DFT results

1. AgPdLa₂Sb₄ (space group P4̄m2), palladium-site gold (AuPd), site fraction 1/4: PET-OMAD-S (machine-learned potential) substitution energy 0.34 eV
2. RuSrO₃ (space group I4/mcm), ruthenium-site hafnium (HfRu), site fraction 1/8: DFT-r2SCAN lattice constant a 5.554 Å, lattice constant c 7.989 Å, mean distance from the doped site to its 6 nearest neighbours 2.036 Å, change in volume per atom 1.561 %
3. Cs2PbCl2At2 (space group I4/mmm), neutral H interstitial, 35-atom cell: HSE06+SOC (remark: doubtful: the k-points may have missed a band edge, or a crossing of bands) calculated widest gap near the Fermi level 2.443 eV, calculated gap between filled and empty levels 2.443 eV
4. ZnCoMn₂(110) surface (space group P4mm), 6.0 Å thick film: DFT-PBEsol work function 4.83 eV
5. SnIr₆Sc₅ (space group C2/m), scandium-site titanium (TiSc) (site 2 of 3), site fraction 1/10: rev-vdW-DF2 (remark: doubtful: it includes the strain energy of another functional's geometry) substitution energy 0.56 eV
6. Zn₅TeS₂Se₂ (space group P1): Stillinger-Weber (force field) volume 22.8 Å³/atom
7. FeMn(112̄0) surface (space group P6̄m2), 4.9 Å thick film: N12 (remark: doubtful) density of states within about 0.2 eV of the Fermi level 1.409 states/eV per atom, spin polarisation near the Fermi level 5.56 %, largest spin moment on one atom 2.497 μB
8. Zr₄Mg₅(100) surface (space group I4/mmm), 9.8 Å thick film: r²SCAN+SOC work function 3.28 eV